Computed values

formula, space group, case, method, remark, ω_max(Γ) [1/cm]
CaPtGe, #44, pressure: 4.5 GPa, SevenNet-0 (machine-learned potential), without LO-TO splitting, 212
FeB-type hafnium monosilicide, -, "(100) biaxial strain, ε = +0.5%", PBEsol, without LO-TO splitting, 405
CsSiSe3, #2, -, r2SCAN, without LO-TO splitting, 486
MgZnO2, #59, "(100) biaxial strain, ε = +2%", PBEsol, without LO-TO splitting, 517
Cd2Pt3Si, #166, -, SevenNet-0 (machine-learned potential), without LO-TO splitting, 260
α-Bi2SeO5, -, "(100) biaxial strain, ε_∥ = +1.6%, ε_⊥ = 0", r²SCAN+D3(BJ), without LO-TO splitting, 813
wolframite-type scandium tantalate, -, "(010) biaxial strain, ε = -0.75%", HSE12s, without LO-TO splitting, 867
MgSc2GeO6, #164, "(0001) biaxial strain, ε = -1.6%", r2SCAN, without LO-TO splitting, 834
CaMgAu2Si, #119, -, PBEsol, without LO-TO splitting, 295
zinc aluminum selenide (ZnAl2Se4), #111, under uniaxial strain of -0.75% in the [110] direction, PBEsol, without LO-TO splitting, 406
Si7C, Amm2, +2.25% shear strain between [100] and [001], HSE06, without LO-TO splitting, 651
LaNiGa5, #123, -, HSE03, without LO-TO splitting, 216
Cs3Ag2I, #123, -, rev-vdW-DF2, without LO-TO splitting, 75
Sn5GeSi3C3, #8, "(010) biaxial strain, ε = -1%", CHGNet 0.3.0 (machine-learned potential), without LO-TO splitting, 561
Ca2LaGaN, #123, -, PBEsol, without LO-TO splitting, 306
Pt2SSe2Te, #156, -, optB88-vdW, without LO-TO splitting, 296